r2SCAN meta-GGA gives Mn2Fe2Rh5Hg3 (Pmmm) a density of 11.51 g/cm³, an energy above competing phases of 51 meV/atom, a cohesive energy of 3.91 eV/atom and a states at Fermi level of 0.50 per eV per atom. r2SCAN+rVV10 predicts that Ta2Mo2O11 (R-3m) has a density of 5.30 g/cm³, an energy above competing phases of 16 meV/atom and a cohesive energy of 6.56 eV/atom. r2SCAN meta-GGA predicts that Heusler YPd2Sn has a density of 9.07 g/cm³, an energy above competing phases of 27 meV/atom, a cohesive energy of 4.78 eV/atom and a states at Fermi level of 0.46 per eV per atom. r2SCAN meta-GGA predicts that PtAl3 (Cmcm) has a density of 6.82 g/cm³, an energy above competing phases of 12 meV/atom, a cohesive energy of 4.84 eV/atom and a states at Fermi level of 0.28 per eV per atom. r2SCAN+rVV10 gives K2Ga6Sn7Sb4 (F-43m) a density of 5.00 g/cm³ and a cohesive energy of 3.08 eV/atom. r2SCAN meta-GGA gives Mn2FeRu5 (P4/mmm) a density of 10.43 g/cm³, an energy above competing phases of 67 meV/atom, a cohesive energy of 5.31 eV/atom and a states at Fermi level of 0.85 per eV per atom. r2SCAN+rVV10 gives BaHgTe2 (I4/mcm) a density of 7.46 g/cm³, an energy above competing phases of 20 meV/atom and a cohesive energy of 3.12 eV/atom. r2SCAN+rVV10 gives HgTe (Pnma) a density of 8.41 g/cm³, an energy above competing phases of 71 meV/atom and a cohesive energy of 1.71 eV/atom. Experimentally, HgTe (F-43m) has a cohesive energy of 1.64 eV per atom. Experimentally, HgTe (zincblende, F-43m) has a density of 8.2 g/cm³. r2SCAN meta-GGA predicts that NaCo8Al6Sb2 (P4/mmm) has a density of 6.28 g/cm³, an energy above competing phases of 98 meV/atom, a cohesive energy of 4.20 eV/atom and a states at Fermi level of 0.26 per eV per atom. r2SCAN meta-GGA gives Hf4AsN4Te (P-6m2) a density of 10.26 g/cm³, a cohesive energy of 6.57 eV/atom and a states at Fermi level of 0.14 per eV per atom. DFT (PBEsol) predicts that La6Cu5Sb8 (I-4) has a density of 7.70 g/cm³, an energy above competing phases of 2 meV/atom and a states at Fermi level of 0.34 per eV per atom. r2SCAN+rVV10 predicts that RbBr3 (Pnma) has a density of 3.97 g/cm³, an energy above competing phases of -47 meV/atom and a cohesive energy of 2.38 eV/atom. r2SCAN meta-GGA predicts that Pd2PtSe3 (P42/mbc) has a density of 8.87 g/cm³, an energy above competing phases of 7 meV/atom and a cohesive energy of 3.96 eV/atom. r2SCAN0 predicts that Sr8Ca7HgO16 (Fmmm) has a density of 4.85 g/cm³ and an energy above competing phases of 74 meV/atom. r2SCAN+rVV10 predicts that Sr3Sn2Se5 (C2/m) has a density of 5.07 g/cm³, an energy above competing phases of 53 meV/atom and a cohesive energy of 4.20 eV/atom. r2SCAN+rVV10 gives Al8O7Cl8 (P-1) a density of 2.89 g/cm³, an energy above competing phases of 66 meV/atom and a cohesive energy of 5.13 eV/atom.